Computed values

Formula  System  Theory  Remark  Molecular adsorption energy (negative if bound) [eV]
clean W(110) surface  H2O adsorbed on a full inhibitor layer of 2,2,6,6-tetramethyl-3,5-heptanedione (enol) (bound by Hthd → C11H19O2* + ½ H2; 1.3 per nm²), 1.48 nm² supercell  optB88-vdW//r2SCAN+rVV10  r2SCAN+rVV10 missed its lab check on layers' densities and losses  -0.57
bare Mo(110)  MoCl5 adsorbed on a full inhibitor layer of imidazole (bound by imidazole → C3H3N2* + ½ H2; 5.9 per nm²), 1.54 nm² cell  optB88-vdW//r2SCAN+rVV10  not checked against measurements; the adsorbed precursor is ionized, so this holds only at about one per cell  -3.60